First-principles data

Gd2Cu2GeSn [P-6m2] / SevenNet-l3i5 (machine-learned potential) (remark: without LO-TO splitting) / highest optical phonon frequency at Γ 221 cm⁻¹
LiMgSeCl [R3m] / TASK / calculated minimum direct energy gap 5.724 eV
Li₂BaI₄ [C2/m] / GW (G0W0 from r2SCAN) / calculated bandgap 6.34 eV
AgTi₄ [I4/mmm], +3% shear strain between [100] and [001] / DFT (PBEsol) / average DOS within approximately ±0.2 eV of the Fermi level 1.258 states/eV per atom / strain energy per atom 3.170 meV per atom / shearing stress (τ) 2.067 GPa
YIrP₂ [I-4m2] / HSE06 hybrid DFT / c13 118.5 GPa / c33 277.3 GPa / c44 98.25 GPa / ν (Hill average) 0.297 / polycrystalline P-wave velocity 5.514 km s⁻¹ / transverse wave speed cT in a polycrystalline solid 2.966 km s⁻¹
TlTeS [P1], +0.75% biaxial strain in the (001) plane / rev-vdW-DF2 / V/N 30.9 Å^3/atom
Sn3Si6C [Cm] / HSE06 hybrid DFT / calculated bandgap 0.46 eV
1T-Sc₂CCl₂ [P-3m1] / rVV10 / V/N 18.3 Å^3/atom
Mg₂CdZnO₄ [I-42m] / TASK / calculated minimum direct energy gap 2.904 eV
V₄Mo [R-3m], at 12 GPa / r2SCAN+SOC / average DOS within approximately ±0.2 eV of the Fermi level 1.273 states/eV per atom
VF3 [Pm-3m] / LDA+U / magnetization M 0.50 μB/atom
ZnInNO [Pmc2₁] / HSE06 hybrid DFT / calculated bandgap 1.10 eV
HfNbMo [Imma] / r2SCAN meta-GGA / average DOS within approximately ±0.2 eV of the Fermi level 0.974 states/eV per atom / free-carrier plasma energy averaged over all directions 4.718 eV / product of resistivity and electron mean free path, averaged over directions 10.10 10⁻¹⁶ Ω m²
Cu₄TiTe₂S₂ [Fmm2] / r2SCAN meta-GGA (remark: doubtful) / harmonic average of the effective mass of holes over crystal directions 1.001 m_e
CoInSi [P2₁/m], +1% biaxial strain in the (010) plane / HSE06 hybrid DFT / average DOS within approximately ±0.2 eV of the Fermi level 0.412 states/eV per atom / strain energy per atom 1.776 meV per atom / average in-plane stress (tensile positive) 1.853 GPa
SiP [P-3m1], +1% biaxial strain in the (0001) plane / r2SCAN+D3(BJ) / strain perpendicular to the (0001) plane -0.906 %
SnPbGe₃Si₃ [Pm] / DFT (PBEsol) / bulk modulus K 62 GPa
ZrTa₂Ru₆In₃ [Cmmm] / DFT (PBEsol) / average DOS within approximately ±0.4 eV of the Fermi level 0.247 states/eV per atom / G_VRH 104.7 GPa / E_Hill 270.3 GPa / Γ-point frequency of the computational cell's topmost phonon branch 237.0 cm⁻¹ / energy of mixing ΔE_mix (reference states: TaRu₂In and ZrRu₂In, both in space group P4/mmm) -22.35 meV per atom / ν (Hill average) 0.291
KNaPH [P3m1] / vdW-DF2 (remark: without LO-TO splitting) / highest optical phonon frequency at Γ 2112 cm⁻¹
Y₂Si₃ [Imm2] / DFT (PBEsol) / bulk modulus K 84 GPa
PrIrPt [Imma] / DFT (PBEsol) / density ρ 16.13 g cm⁻³ / average nearest-neighbor distance 2.824 Å / lattice constant a 5.319 Å / unit cell dimension b 5.384 Å / lattice parameter c 7.594 Å / average Pr-site bond length (16 nearest neighbors) 3.176 Å
ZrAuGe₂ [P4/mmm] / DFT (PBEsol) / enthalpy of formation -0.47 eV/atom
Cs₂Rb₂OIBr [I4mm] / HSE06 hybrid DFT / enthalpy of formation -1.48 eV/atom
phenacite-type Ge₃N₄, at 10 GPa / r2SCAN meta-GGA / calculated bandgap 3.18 eV